First-principles data

DFT-r2SCAN gives Ti2Co2IrPtZn2 in No. 115 a quadrupole coupling size (Ir) of 32.2 MHz and a highest NQR line (Ir) of 16.1 MHz. DFT-r2SCAN predicts that EuIrIn4 in No. 63 has a quadrupole coupling size (Ir) of 145 MHz and a highest NQR line (Ir) of 82.3 MHz. r2SCAN+rVV10 gives K2Hg2CdTe4 in No. 12 a quadrupole coupling size (Hg) of 153 MHz and a highest NQR line (Hg) of 85.3 MHz. r2SCAN+rVV10 predicts that NiIr3Sb12 in No. 148 has a quadrupole coupling size (Ir) of 73.6 MHz and a highest NQR line (Ir) of 36.9 MHz. DFT-r2SCAN predicts that Sr2Ir2Al3 in No. 12 has a quadrupole coupling size (Ir) of 537 MHz and a highest NQR line (Ir) of 281 MHz. DFT-r2SCAN predicts that MgIrGe2 in Cmcm has a quadrupole coupling size (Ir) of 130 MHz and a highest NQR line (Ir) of 66.6 MHz. DFT-r2SCAN predicts that Ir2AuZn8 in Cmmm has a quadrupole coupling size (Au) of 236 MHz and a highest NQR line (Au) of 118 MHz. DFT-r2SCAN predicts that BiU2O2 in No. 139 has a quadrupole coupling size (O) of 0.174 MHz and a highest NQR line (O) of 0.047 MHz. DFT-r2SCAN gives Sc2IrPt3Sn4 in No. 115 a quadrupole coupling size (Ir) of 249 MHz and a highest NQR line (Ir) of 125 MHz. r2SCAN+rVV10 gives CsAuI2 in C2/m a quadrupole coupling size (Au) of 502 MHz and a highest NQR line (Au) of 254 MHz. DFT-r2SCAN predicts that TaAuZn2 in No. 123 has a quadrupole coupling size (Au) of 100 MHz and a highest NQR line (Au) of 50.2 MHz. DFT-r2SCAN gives HfIr3B4 in No. 176 a quadrupole coupling size (Ir) of 212 MHz and a highest NQR line (Ir) of 110 MHz. DFT-r2SCAN predicts that Ni2IrZnB in P4/mmm has a quadrupole coupling size (Ir) of 541 MHz and a highest NQR line (Ir) of 271 MHz. r2SCAN+rVV10 predicts that Cs3AuO in P63/mmc has a quadrupole coupling size (Au) of 36.3 MHz and a highest NQR line (Au) of 18.2 MHz. DFT-r2SCAN gives Mg8PdAu2 in C2/m a quadrupole coupling size (Au) of 118 MHz and a highest NQR line (Au) of 66.0 MHz. r2SCAN+rVV10 predicts that Cs3RbAu2Bi2 in No. 6 has a quadrupole coupling size (Au) of 610 MHz and a highest NQR line (Au) of 307 MHz. DFT-r2SCAN predicts that SrIrCuGa in R3m has a quadrupole coupling size (Ir) of 444 MHz and a highest NQR line (Ir) of 222 MHz. DFT-r2SCAN predicts that Sc2HfIr2 in P-3m1 has a quadrupole coupling size (Hf) of 1994 MHz, a highest NQR line (Hf) of 427 MHz, a field gradient Vzz (Ir) of -8.91 ×10²¹ V/m², a field gradient's asymmetry (Ir) of 0.00, a quadrupole coupling size (Ir) of 176 MHz and a highest NQR line (Ir) of 87.9 MHz. r2SCAN+rVV10 predicts that Cs2CrNp2S6 in No. 12 has a quadrupole coupling size (Cr) of 3.26 MHz and a highest NQR line (Cr) of 1.68 MHz. DFT-r2SCAN gives Sc4CuAuC2 in P-6m2 a quadrupole coupling size (Au) of 181 MHz and a highest NQR line (Au) of 90.6 MHz. DFT-r2SCAN gives Ca2Pt4AuSi3 in No. 115 a quadrupole coupling size (Au) of 12.4 MHz and a highest NQR line (Au) of 6.22 MHz. DFT-r2SCAN predicts that ZnAu2(SO4)4 in No. 43 has a quadrupole coupling size (Au) of 77.1 MHz and a highest NQR line (Au) of 43.0 MHz. DFT-r2SCAN predicts that CaAu2Zn2In in No. 164 has a quadrupole coupling size (Au) of 251 MHz and a highest NQR line (Au) of 126 MHz. r2SCAN+rVV10 predicts that BaCaCuAl in No. 160 has a quadrupole coupling size (Ca) of 0.794 MHz and a highest NQR line (Ca) of 0.170 MHz. DFT-r2SCAN predicts that Zr2Ir2Au in No. 127 has a quadrupole coupling size (Ir) of 264 MHz, a highest NQR line (Ir) of 133 MHz, a field gradient Vzz (Au) of 28.1 ×10²¹ V/m², a field gradient's asymmetry (Au) of 0.00, a quadrupole coupling size (Au) of 371 MHz and a highest NQR line (Au) of 186 MHz. DFT-r2SCAN predicts that CuAuGa in No. 131 has a quadrupole coupling size (Au) of 427 MHz and a highest NQR line (Au) of 216 MHz. DFT-r2SCAN predicts that BaAu2Ga2Sn in P-3m1 has a quadrupole coupling size (Au) of 166 MHz and a highest NQR line (Au) of 83.2 MHz. r2SCAN+U predicts that NaSr3MoO6 in No. 15 has a quadrupole coupling size (Mo) of 3.97 MHz and a highest NQR line (Mo) of 1.19 MHz. DFT-r2SCAN predicts that NiIr2Zn5 in I4/mmm has a quadrupole coupling size (Ir) of 165 MHz and a highest NQR line (Ir) of 82.5 MHz. DFT-r2SCAN gives CsIrP4O12 in No. 4 a quadrupole coupling size (Ir) of 79.5 MHz and a highest NQR line (Ir) of 39.9 MHz. DFT-r2SCAN predicts that La5IrAu2 in Pbam has a quadrupole coupling size (Au) of 367 MHz and a highest NQR line (Au) of 188 MHz. DFT-r2SCAN predicts that CoRhIrPt in No. 99 has a quadrupole coupling size (Ir) of 62.4 MHz, a highest NQR line (Ir) of 31.2 MHz, a field gradient Vzz (Pt) of 5.23 ×10²¹ V/m² and a field gradient's asymmetry (Pt) of 0.00.